Computed values

monoclinic hafnium oxide in P2_1/c, Ti atom occupying a Hf lattice site next to a N interstitial defect, charge -1, at a 3-fold site of O, C1 symmetry, local vibrational mode: the only one, mainly a stretch of O-N by r2SCAN (remark: the structure may be metastable in r2SCAN) => mode kinetic energy fraction on the defect N 0.54, fraction of the mode's kinetic energy on one O atom 1.46 Å from the defect N atom 0.42
diamond cubic silicon in Fd-3m, O at a substitutional site, charge 0, C2v symmetry, local vibrational mode: the highest of 2, an asymmetric Si-O-Si stretch by r2SCAN => mode kinetic energy fraction on the defect O 0.78, kinetic energy fraction of the mode localized on the larger contributor of the 2 Si neighbors at 1.69 Å from the defect O 0.11, mode KE fraction on one Si at 1.69 Å from defect O (lower of 2 values) 0.11, tilt of the defect O atom's oscillation direction away from ⟨110⟩ 0 degrees